Calculated properties

* fcc Cu Σ9 (114)[11̄0] symmetrical tilt grain boundary with Zr impurity, most energetically favourable site, 1 impurity atom per 1.08 nm²: r2SCAN meta-GGA shortest Zr-Cu distance from the solute 2.64 Å, Bader charge of the Zr solute 1.58 e, Voronoi volume of the Zr solute 14.2 Å³
* fluorinated monoclinic ZrO2(-111), with 18.0 F per nm², reaction ZrH2* + F* + H2(g) → ZrH3* + HF(g) at a top Zr atom (originally bonded to 6 F; already out on the surface, 6.4 Å from its lattice site), in a rebuilt form of the surface, 1.33 nm² cell: rev-vdW-DF2//r²SCAN+rVV10 (remark: not checked against measurements; includes a rearrangement of the surface; the surface has many rebuilt forms, and lower ones may exist; the surface is metastable, as it has a lower form) reaction energy of the ligand's uptake 1.62 eV
* Ta(110) (clean surface), ordered monolayer of the thiol C18H38S (R-SH → RS* + ½ H2, R = octadecyl), 3.72 molecules/nm², 2 per cell: BEEF-vdW on rev-vdW-DF2 geometries (remark: not checked against measurements) reaction energy per molecule (from the uncoated surface and the gas, negative if favourable) -3.71 eV, work function of the uncoated surface 5.01 eV
* Nb_3/θ-TaN(0001):NH (1 ML, on the next N sites), lowest total energy among the structures sampled, no cluster-surface reaction: DFT (PBEsol) (remark: the same calculation in r2SCAN+rVV10 missed its lab check; rests on an intact structure that is metastable against reacting with the surface; an idealized termination) binding energy per atom against isolated adatoms (positive if bound) -0.42 eV, energy to detach one atom as an isolated adatom -0.83 eV, energy per atom relative to the bulk metal 2.22 eV
* H_i defect in amorphous In-Ga-Sn-Zn oxide (In:Ga:Sn:Zn = 2:1:1:2), mean across samples: DD-PBE0 + transition-state theory with r²SCAN prefactors (remark: a learned potential made the glass; the activation energy is too high, to judge by measurements on In-Ga-Zn oxides) log10 of the defect's diffusivity in cm²/s (at 100 °C, Fermi level at the conduction band minimum, with trapping at charge -1) -18.8, log10 of the defect's diffusivity in cm²/s (at 200 °C, Fermi level at the conduction band minimum, with trapping at charge -1) -15.0, log10 of the defect's diffusivity in cm²/s (at 300 °C, Fermi level at the conduction band minimum, with trapping at charge -1) -12.6, log10 of the defect's diffusivity in cm²/s (at 400 °C, Fermi level at the conduction band minimum, with trapping at charge -1) -10.9
* Al₂O₃ (R3̄c), (011̄2) cleavage through a layer of substitutional Sc on Al sites, corundum-type structure, 2.05 Sc per nm² or 1 per 2 primitive cells of the plane, neutral cell, cut between atomic planes 1.35 Å apart, with O outermost on both sides: PBEsol on rescaled r²SCAN geometries (remark: not checked against measurements; may depend on the slab's thickness) change in the relaxed work of separation per Sc atom (its segregation energy from the crystal to the new surface, negative if it embrittles) -0.91 eV, relative change in the relaxed work of separation (from the pure crystal's) -8.1 %, relaxed work of separation (both faces together) 3.38 J/m²
* AlH₃–N(CH₃)₃ bond cleavage in adsorbed AlH₃(N(CH₃)₃) on Rh(111) precovered by 9.9 F/nm², giving AlH₃* + N(CH₃)₃*, slab area 1.01 × 10⁻¹⁴ cm² per cell: harmonic transition-state theory on RPBE//rev-vdW-DF2 (remark: an adsorbed state may be short-lived; it may split as it lands; may be too fast, as any rise to the separated fragments isn't counted) log10 of the forward rate constant in s⁻¹ (200 °C) -7.8, log10 of the forward rate constant in s⁻¹ (300 °C) -4.0, log10 of the forward rate constant in s⁻¹ (400 °C) -1.3
* Ag(C₂H₄NO₂)(OH)⁻ (aq), linear, singlet, ligand bound by 1 amine N; ligand, in any protonation state: glycinate: ωB97M-V/SMD//B3LYP-D4 with no outer waters intrinsic atomic orbital charge on Ag 0.63 e, intrinsic atomic orbital charge on the glycinate ligand -0.83 e, intrinsic atomic orbital charge on the hydroxide ligand -0.80 e, intrinsic atomic orbital charge on the most positive H 0.365 e
* interstitial H near the interface of amorphous ZrO2 on amorphous Al2O3, 4.2 Å into the amorphous ZrO2 from interface 2, bonded to 1 O at charge +1, bonded to 2 Zr at charge -2: TASK (remark: one site in one model; the H stays a proton, with its electrons on the stack's own atoms; the same calculation in HSE06 missed its lab check) effective correlation energy U (charge 0) -2.03 eV, effective correlation energy U (charge -1) 2.28 eV
* Si₄O₅N₂ in the amorphous state, reaction Si-N + HBr → Si-Br + H-N of one molecule with one Si-N bond, lowest obtained in a survey of bonds of the same type: r²SCAN on r²SCAN+rVV10 geometries (remark: barely checked against measurements; a learned potential made the glass; probably about 0.2 eV too low, to judge by coupled cluster on molecules; the attacked bond doesn't fully break) transition-state energy (relative to the free gas and the empty glass) 0.14 eV
* O₄SiZr (I4₁/amd), Mo_Zr center: DD-RSH-CAM (remark: less sure for a partly filled d or f shell) transition level above valence band (+2/+1) 2.11 eV, transition level below conduction band (+2/+1) 5.88 eV, transition level above valence band (+1/0) 3.47 eV, transition level below conduction band (+1/0) 4.53 eV, transition level above valence band (0/-1) 4.85 eV, transition level below conduction band (0/-1) 3.15 eV
* addition MoOCl₃(g) + N₂H₄(g) → Mo(NH₂NH)(OH)Cl₃(g): transition-state theory with Eckart tunneling on r²SCAN-D4//ωB97X-D3(BJ) (remark: not checked against measurements; may be far slower at low pressure; the pair may be trapped as a complex) log10 of the rate constant in cm³ molecule⁻¹ s⁻¹ (100 °C, high-pressure limit) -18.5, log10 of the rate constant in cm³ molecule⁻¹ s⁻¹ (200 °C, high-pressure limit) -18.0, log10 of the rate constant in cm³ molecule⁻¹ s⁻¹ (300 °C, high-pressure limit) -17.6, log10 of the rate constant in cm³ molecule⁻¹ s⁻¹ (400 °C, high-pressure limit) -17.2
* A-type La₂O₃, (Hf_La + Hf_La) complex, defect charge 0, O site with CN = 4, host d(O–La) = 2.37–2.45 Å: r2SCAN meta-GGA (remark: such values missed their lab check) initial-state O 1s binding-energy shift from the perfect crystal (one atom 1.3 Å from the defect's centre) -0.04 eV, initial-state O 1s binding-energy shift from the perfect crystal (one atom 1.6 Å from the defect's centre) 0.34 eV, initial-state O 1s binding-energy shift from the perfect crystal (mean over 2 atoms 2.7 Å from the defect's centre) 0.21 eV, initial-state O 1s binding-energy shift from the perfect crystal (mean over 2 atoms 3.1 Å from the defect's centre) 0.29 eV, initial-state O 1s binding-energy shift from the perfect crystal (mean over 2 atoms 3.6 Å from the defect's centre) -0.34 eV, initial-state O 1s binding-energy shift from the perfect crystal (mean over 2 atoms 3.8 Å from the defect's centre) 0.32 eV
* gaseous Mo(CO)4(CNMe), name: tetracarbonyl(methyl isocyanide)molybdenum: binary-encounter-Bethe (BEB) theory on G0W0 levels//ωB97X-D3(BJ) (remark: not checked against measurements) total electron-impact ionization cross section at 8 eV 0.330 Å², total electron-impact ionization cross section at 10 eV 1.58 Å², total electron-impact ionization cross section at 12 eV 2.70 Å², total electron-impact ionization cross section at 15 eV 4.60 Å², total electron-impact ionization cross section at 20 eV 9.68 Å², total electron-impact ionization cross section at 30 eV 17.4 Å²
* RuAl (Pm-3m), Zr on Ru's site, rich limits set by the pure elements or spontaneous vacancies, ignoring other compounds: PBEsol on r²SCAN geometries (remark: not checked against measurements) solution energy (Ru-rich, Zr from bulk Zr) 0.49 eV, solution energy (Al-rich, Zr from bulk Zr) -0.76 eV
* amorphous SiO₂ surface bearing 4.1 OH per square nanometer, etch step (*O)3SiF + Cl2(g) → (*O)2SiClF + *OCl (Cl2 breaking the Si-O back bond), at the Si atom initially bonded to one F (1.59 Å) and three O (1.60, 1.63, 1.63 Å), 1.63 Å bond cleaved, 1.45 nm² surface cell: r²SCAN+rVV10 (remark: its electronic state is in doubt; one patch of a glass that a learned potential made; one site of one small amorphous model; the reference surface relaxed to a lower form; the surface is metastable, as it has a lower form; charges from the smooth valence density) total Bader charge of the atoms that came from the gas (at the transition state) -0.43 e